DFT results

r2SCAN+U run on Zn2CoTa2O8 (C2/c) finished: volume = 11 Å³/atom
r²SCAN run on TiNi2Al5 (I4/mmm) finished: volume = 14 Å³/atom
r2SCAN+rVV10 run on TlReCl6 (R-3, no. 148) finished: volume = 25 Å³/atom
r2SCAN+rVV10 run on CeBr2 (R3m, no. 160) finished: volume = 33 Å³/atom
r2SCAN+rVV10 run on NaTl3U2S6 (C2/m, no. 12) finished: volume = 26 Å³/atom
r²SCAN run on Rh2SbAs (Pmc21, no. 26) finished: volume = 17 Å³/atom
r²SCAN run on Zn6Al (P4/nbm, no. 125) finished: volume = 16 Å³/atom
r²SCAN run on SrNi4Ga8 (I4/mmm) finished: volume = 15 Å³/atom
r²SCAN run on BaAg2InGa (Imm2, no. 44) finished: volume = 25 Å³/atom
r2SCAN+U run on Ag4NiF7 (P-1, no. 2) finished: volume = 13 Å³/atom
r²SCAN run on Y3Mg3RhPdCu (P-6, no. 174) finished: volume = 21 Å³/atom
r2SCAN+U run on Cu3TiCl2F6 (C2/m, no. 12) finished: volume = 16 Å³/atom